Simulation summary

When the Cl_As defect in Al8SbAs7 [F-43m, #216] (ordered alloy, 24g Wyckoff site, 4-fold Al coordination, average bond length 2.47 Å) is calculated with HSE06 hybrid DFT, the Cl–Al nearest-neighbour bond length for charge +2 is 2.44 angstrom, the displacement of Cl from the lattice site in charge state +2 is 0.29 angstrom, the Cl–Al nearest-neighbour bond length for charge 0 is 2.36 angstrom and the displacement of Cl from the lattice site in charge state 0 is 1.00 angstrom.